Crystal	Symmetry	Case	Theory	Calculated band gap [eV]	experimental value
Cs2Li3I5	C2/m	-	DFT-LDA	3.7	-
rutile-type ZrO2	P42/mnm	at 2 GPa	SCAN	4.1	ZrO2 (phase not stated): band gap 5.8 eV (gate oxide)